DFT results

| crystal | space group | case | functional | E_surf [J/m^2] |
|---|---|---|---|---|
| (210)-oriented rock-salt strontium selenide surface | Fm-3m | terminated by half a layer of SrSe, with SrSe beneath | r2SCAN+rVV10 | 0.79 |
| D03 Fe3Co | Fm-3m | (111) surface, ending in half a plane of Fe over Fe and Co | r2SCAN meta-GGA | 2.79 |
| (101)-oriented zircon-type yttrium orthovanadate surface | - | Y-terminated, with 2 O beneath | r2SCAN meta-GGA | 1.07 |
| nickel ultraphosphate (NiP4O11) | P21/c | (10-1) surface plane, terminated by half a layer of O, with half a layer of O, PO, P, PO, half a layer of O, 2 O, half a layer of O, 2 O, O, P, Ni, Ni, P, O, 2 O, 2 O, 2 O, 2 O, PO, P, PO, PO, P, PO, 2 O, 2 O, 2 O and 2 O beneath | r2SCAN+U | 0.82 |